Calculated properties

DFT-HSE06 predicts that Rb₄GeSiS₆ (Cm, #8) has a theoretical direct gap Eg^dir of 3.62 eV and a theoretical band gap with SOC of 3.53 eV. DFT-HSE06 gives MnV2TeO7 (P-1) a largest magnitude of the magnetisation integrated over one Mn-centred atomic sphere of 4.14 Bohr magnetons and a largest magnitude of the magnetisation integrated over one V-centred atomic sphere of 0.82 Bohr magnetons. DFT-HSE06 gives MgNi₂AsO₆ (P1, #1) a largest magnitude of the magnetisation integrated over one Ni-centred atomic sphere of 1.68 Bohr magnetons. DFT-r2SCAN predicts that TlBe₂(BO₃)F₂ (R32, #155) has a conduction-band effective mass parallel to the ab plane of 0.75 m₀ and an electron m* (∥ c) of 0.39 m₀.